r2SCAN meta-GGA gives Pt2HfIn (P63/mmc) a bulk modulus of 184 GPa.
r2SCAN meta-GGA gives Ta2ZnAl3 (P63/mmc) a bulk modulus of 166 GPa.
r2SCAN meta-GGA gives LaNi3CuAl (P2/m) a bulk modulus of 124 GPa.
r2SCAN meta-GGA predicts that K2MoO3S (C2/m) has a bulk modulus of 26 GPa.